Simulation summary

intermetallic ScCu5 [F-43m, No. 216]
functional: hybrid DFT (HSE06)
density of states within about 0.4 eV of the Fermi energy: 0.424 states/eV per atom

NbW3Al2N6 (niobium tungsten aluminum nitride) [R3, No. 146], carbon-on-nitrogen substitution (C_N) (site 3 of 4), 5.56% C doping
functional: DFT (LDA)
remark: doubtful: the cells may differ in a second way, such as a distortion that only some of them made, so their differences needn't come from the stated change
density of states within about 0.4 eV of the Fermi energy: 0.313 states/eV per atom

GaIn5N4As2 [Cm, No. 8], neutral interstitial gallium (Ga_i), supercell of 24 atoms
functional: DFT (r2SCAN)
density of states within about 0.4 eV of the Fermi energy: 0.112 states/eV per atom

intermetallic Y3PtAu2In3 [P31m, No. 157], neutral interstitial hydrogen atom (H_i), supercell of 27 atoms
functional: SCAN+rVV10
density of states within about 0.4 eV of the Fermi energy: 0.404 states/eV per atom

La3SnO3 (lanthanum tin oxide) [C2/m, No. 12], gallium-on-tin substitution (Ga_Sn), 1 of 4 replaced
functional: DFT (PBEsol)
remark: doubtful: the average over energy may be far from the value at the Fermi level itself, and can even change the other way
density of states within about 0.4 eV of the Fermi energy: 0.244 states/eV per atom

intermetallic HfPd6In [P4/mmm, No. 123], neutral vacancy on the indium sublattice (V_In), supercell of 32 atoms
functional: r2SCAN+SOC
density of states within about 0.4 eV of the Fermi energy: 0.609 states/eV per atom

Sc3GaO (scandium gallium oxide) [Pm-3m, No. 221]
functional: DFT (PBEsol)
density of states within about 0.4 eV of the Fermi energy: 0.618 states/eV per atom

intermetallic Ba2Pt3AuGa4 [P-4m2, No. 115], iridium-on-platinum substitution (Ir_Pt) (4-fold site), 1 of 12 replaced
functional: DFT (r2SCAN)
density of states within about 0.4 eV of the Fermi energy: 0.518 states/eV per atom

AuBi2As (gold bismuth arsenide) [R3m, No. 160], tin-on-bismuth substitution (Sn_Bi) (site 1 of 2), 7.14% Sn doping
functional: hybrid DFT (HSE06)
density of states within about 0.4 eV of the Fermi energy: 0.384 states/eV per atom

Y4InSnC2 (yttrium indium tin carbide) [P-6m2, No. 187], lead-on-indium substitution (Pb_In), 1 of 4 replaced
functional: vdW-DF2
density of states within about 0.4 eV of the Fermi energy: 0.494 states/eV per atom

La2Ir4Sn3Sb (lanthanum iridium tin antimonide) [P-4m2, No. 115]
functional: GAM
density of states within about 0.4 eV of the Fermi energy: 0.636 states/eV per atom

intermetallic Ca2Zn2Bi3 [P-1, No. 2], indium-on-bismuth substitution (In_Bi) (next to 1 Bi, 6 Ca and 1 Zn), 1 of 12 replaced
functional: DFT (r2SCAN)
density of states within about 0.4 eV of the Fermi energy: 0.170 states/eV per atom

intermetallic AuCu2Zn [I4/mmm, No. 139]
functional: MS-B86bl
density of states within about 0.4 eV of the Fermi energy: 0.295 states/eV per atom

intermetallic Sr2Ir3Rh [R-3m, No. 166]
functional: AM05+U+SOC
density of states within about 0.4 eV of the Fermi energy: 0.975 states/eV per atom

SrPdAs (strontium palladium arsenide) [P6_3/mmc, No. 194]
functional: PBEsol+SOC
remark: doubtful
density of states within about 0.4 eV of the Fermi energy: 0.637 states/eV per atom

intermetallic Mg5RhCu4 [P4/mmm, No. 123], aluminum-on-magnesium substitution (Al_Mg) (site 2 of 3), 1 of 20 replaced
functional: hybrid DFT (HSE06)
density of states within about 0.4 eV of the Fermi energy: 0.263 states/eV per atom